| crystal | symmetry | case | functional | remark | result |
|---|---|---|---|---|---|
| Zn2Au3Sr | P6/mmm | Al-for-Zn substitution (AlZn), 1 in 12 | WC | - | density of states within about 0.4 eV of the Fermi level 0.386 states/eV per atom |
| In3CuAu2Y2Ca | Cm | Pt-for-Au substitution (PtAu), 1 in 6 | r2SCAN+SOC | - | density of states within about 0.4 eV of the Fermi level 0.444 states/eV per atom |
| Na2MgIrO4 | P2/m | Cl substituting for O (6-fold site), 1 in 16 | HSEsol | - | density of states within about 0.4 eV of the Fermi level 0.009 states/eV per atom; net spin moment of the cell 3 μB; largest spin moment on one atom 0.586 μB |
| Ta3HfC4 | I4/mmm | neutral Hf vacancy (VHf), 32-atom cell | r2SCAN+SOC | - | density of states within about 0.4 eV of the Fermi level 0.233 states/eV per atom |
| Hf6GeAs2 | P31m | - | r²SCAN | - | density of states within about 0.4 eV of the Fermi level 0.393 states/eV per atom |
| Ag6Pt7 | R-3m | - | r²SCAN | - | density of states within about 0.4 eV of the Fermi level 0.478 states/eV per atom |
| Ga4Zn3AuY2 | P-4m2 | neutral C interstitial (C_{i}), 30-atom cell | HSE | - | density of states within about 0.4 eV of the Fermi level 0.273 states/eV per atom |
| Pd9V2Mg | P4/mmm | neutral Pd antisite on the vanadium site (Pd_{V}), 48-atom cell | r²SCAN | doubtful | density of states within about 0.4 eV of the Fermi level 0.897 states/eV per atom; spin polarisation near the Fermi level 20.70 %; net spin moment of the cell 6.18 μB; largest spin moment on one atom 1.826 μB |